DFT results

According to HSE06 at r²SCAN's lattice, C on Si's site next to a vacancy of Si in diamond cubic Si (space group Fd-3m) (charge -2, C1 but nearly Cs symmetry, local vibrational mode: the 2nd highest of 2) (remark: the ground state's spin is unsure) has a harmonic vibrational frequency (64-site supercell, single k-point) of 762 cm⁻¹.
At the r²SCAN+rVV10 level, the band of the Si-O stretch of OH bonded to Si (mixed with the motion of the slab's own bonds; the higher in wavenumber of 2 such; one mode per cell) at the reacting site after the step O-H* + SiMe2(NMe2)2 → O-SiMe2(NMe2)* + HNMe2 on alpha-cristobalite SiO₂ (101) surface carrying 4.9 × 10¹⁴ single silanols/cm² (1.6 nm² cell) (remark: such values missed their lab check in r2SCAN+rVV10; the product may have lower forms) shows a harmonic vibrational frequency of 966 cm⁻¹.
At the PBEsol at r²SCAN's lattice level, the H–vacancy complex (Hᵢ–V_{O}) in monoclinic hafnium oxide (space group P2₁/c, no. 14) (charge -1, at a 4-fold site of O, C1 symmetry, local vibrational mode: the 2nd highest of 3) shows a harmonic frequency of 1144 cm⁻¹.
According to DFT-PBEsol, the band of the C-H stretch of CH2 bonded to C and N (the 2nd highest in wavenumber of 3 such; 3 modes per cell) at the reacting site after the step Hf(NEtMe)4 → Hf(NEtMe)3* + NEtMe* on adsorbate-free β-Si₃N₄(0001) surface (1.5 nm² cell) (remark: such values missed their lab check in r2SCAN+rVV10; the product may have lower forms) has an intensity-weighted mean harmonic frequency of 2920 cm⁻¹.